DFT results

compound	system	method	remark	core-level Zn 2p binding-energy shift (relative to its element's mean in the defect-free film) [eV]
a-InGaZnO4 (cooling rate 270 K/ps)	Zn atom (with a share of the trapped electrons; neighbours O at 1.98, 2.12 and 2.14 Å; nearest metal Zn at 2.57 Å; 1.67 Å from the defect) at an O vacancy (charge 0; the missing O was bonded to 1 In and 2 Zn; nearest metals Zn at 1.7 Å, Zn at 1.7 Å, In at 2.5 Å, Ga at 3.6 Å and Zn at 3.6 Å)	r²SCAN ΔSCF	not checked against measurements; a learned potential made the glass	-0.32
amorphous In-Zn-O with In:Zn = 1:5	Zn atom (neighbours O at 1.96, 2.00 and 2.01 Å; H at 1.70 Å; nearest metal Zn at 2.87 Å; 1.7 Å from the defect) at an O vacancy holding one H (charge +1; as H on metal; the missing O was bonded to 1 In and 4 Zn; nearest metals Zn at 1.8 Å, Zn at 2.2 Å, In at 2.2 Å, Zn at 2.6 Å and Zn at 2.7 Å)	LAK ΔSCF on r²SCAN geometries	not checked against measurements; a learned potential made the glass; without the cell's charged background, about 0.2 eV higher per unit of positive charge	0.26
amorphous In-Ga-Zn-O (In:Ga:Zn = 1:2:1)	Zn atom (with a share of the trapped electrons; neighbours O at 1.89, 1.98 and 2.04 Å; nearest metal Ga at 2.38 Å; 3.44 Å from the defect) at an O vacancy holding one H (charge -1; as H on metal; the missing O was bonded to 1 In, 2 Ga and 1 Zn; nearest metals Zn at 1.8 Å, In at 2.2 Å, Ga at 2.4 Å, Ga at 3.1 Å and Zn at 3.4 Å)	LAK ΔSCF on r²SCAN geometries	not checked against measurements; a learned potential made the glass; it may ionize in a larger cell; metals trap two of the electrons, and in HSE06 such forms are almost never as stable as charge +1; without the cell's charged background, about 0.2 eV higher per unit of positive charge	-0.61
amorphous In-Ga-Zn-O (In:Ga:Zn = 10:1:1)	Zn atom (neighbours O at 1.91, 1.92, 2.01 and 2.04 Å; nearest metal In at 3.06 Å), quenched sample no. 4, free of defects	LAK ΔSCF on r²SCAN geometries	not checked against measurements; a learned potential made the glass	-0.04